{"formula": "(Se4)(SO3F)2", "sg": "C2/m", "xc": "HSE06+D3", "ΔEf [eV/atom]": -1.0}
{"formula": "Ti3NbN4", "sg": "Pm-3m", "xc": "phonons alone in r2SCAN, at 300 K", "conduction-electron mean free path at 300 K calculated with r2SCAN plus any correction for spin-orbit interaction [nm]": 2.3, "intrinsic (phonon-limited) resistivity ρ at 300 K [μΩ-cm]": 25.77}